{"compound": "alpha-gallium nitride", "system": "Ru_Ga defect, charge -1, spin 2, about Cs symmetry, nucleus: Ru with 4 N at 2.13 to 2.16 Å, part of the defect and with the most spin", "method": "HSE06 hybrid DFT", "remark": "transition-metal guests' couplings missed their lab check; the ground state is unsure; the orbital term is left out, and may be large", "¹⁰¹Ru HFC tensor eigenvalue with the smallest absolute value [MHz]": 46.4, "principal ¹⁰¹Ru hyperfine coupling constant (intermediate in magnitude) [MHz]": 72.6, "A(¹⁰¹Ru) principal component of largest magnitude [MHz]": 72.9, "core-polarisation contribution to the isotropic ¹⁰¹Ru hyperfine constant [MHz]": 18.1}
{"compound": "rutile titanium dioxide", "system": "Ru_Ti defect, charge 0, spin 1, about D2h symmetry, nucleus: Ru with 6 O at 1.94 to 2.00 Å, part of the defect and with the most spin", "method": "HSE06 hybrid DFT", "remark": "transition-metal guests' couplings missed their lab check; the orbital term is left out, and may be large", "¹⁰¹Ru HFC tensor eigenvalue with the smallest absolute value [MHz]": 40.2, "principal ¹⁰¹Ru hyperfine coupling constant (intermediate in magnitude) [MHz]": 93.9, "A(¹⁰¹Ru) principal component of largest magnitude [MHz]": 96.5, "core-polarisation contribution to the isotropic ¹⁰¹Ru hyperfine constant [MHz]": 21.3}